Ga substituting for Si (next to 3 Co, 3 Mo, 1 Ru and 3 Si) in Mo3RuCo2Si3 (P3m1) (1 in 12) was studied in r2SCAN+rVV10, where its density of states within about 0.4 eV of the Fermi energy equals 0.537 states/eV per atom.